Computed values

1. (110) CaAuInGa surface [#36], 8.3 Å thick film: LDA vacuum work function 2.82 eV
2. Mg2ZrPt3 [P4/mmm], neutral Pt vacancy (next to 4 Mg, 4 Pt and 4 Zr), 24-atom cell: HISS near-Fermi-level density of states (DOS, window half-width ≈ 0.4 eV) 0.374 states/eV per atom
3. La4Ti3O12 [#148], Ti-site Sc (site 2 of 2), on 1 of 6 sublattice sites: r2SCAN+D3(BJ)-ATM substitution energy 2.20 eV
4. Ti2Ru3Ga [#164]: HSE06 near-Fermi-level density of states (DOS, window half-width ≈ 0.4 eV) 0.404 states/eV per atom
5. Mn3Fe2Ge3 [#193], Fe-site Mo, on 1 of 8 sublattice sites: r²SCAN near-Fermi-level density of states (DOS, window half-width ≈ 0.4 eV) 0.439 states/eV per atom, DOS spin polarization near EF -33.87 %, net magnetic moment of the simulation cell (spin only) 56.72 μB, maximum spin magnetic moment on a single atom 3.599 μB
6. WFe4Al [#216], Al-site Ga, on 1 of 4 sublattice sites: r²SCAN lattice constant a 6.718 Å, ⟨dNN⟩ (dopant site, 16-fold coordination) 2.819 Å, atomic volume change ΔΩ/Ω0 0.134 %
7. niobium trisulfide-I [#2], Nb-site W (site 2 of 2), on 1 of 8 sublattice sites: SOGGA (remark: doubtful: it includes the strain energy of another functional's geometry) substitution energy 2.03 eV
8. (110) Pd5Sn surface [#67], 9.1 Å thick film: BEEF-vdW near-Fermi-level density of states (DOS, window half-width ≈ 0.2 eV) 0.768 states/eV per atom
9. PtAu4Ag [#36]: GGA-PBEsol near-Fermi-level density of states (DOS, window half-width ≈ 0.4 eV) 0.351 states/eV per atom, G_Hill 37.07 GPa, E_Hill 104.1 GPa, Poisson's ratio (Voigt–Reuss–Hill average) 0.404, vL (polycrystal) 3.551 km/s, polycrystalline shear wave velocity 1.426 km/s
10. Y2InN [#166]: r²SCAN lattice constant a 3.534 Å, length of lattice vector c 23.46 Å
11. ordered Ba0.75Ca0.25Te [#65], Te-site I (next to 5 Ba and 1 Ca), on 1 of 16 sublattice sites: MS0 (remark: doubtful: it includes the strain energy of another functional's geometry) substitution energy 0.59 eV
12. manganese hexafluorotitanate [#225]: HSE06 magnetic moment per atom 0.62 μB/atom